Calculated properties

β-Ta2H, lattice parameters a < b < c by PBEsol + Boltzmann transport with electron-phonon scattering (remark: the same calculation in r2SCAN missed its lab check) → phonon-limited electrical resistivity along a at 295 K 9.67 μΩ cm, ρph along the b axis at 295 K 11.7 μΩ cm, electrical resistivity due to phonon scattering at 295 K, current along c 11.6 μΩ cm, phonon-limited ρ (295 K, from direction-averaged σ) 10.9 μΩ cm, electron mean free path λ at 295 K, from the ρλ product and the phonon-limited resistivity 7.90 nm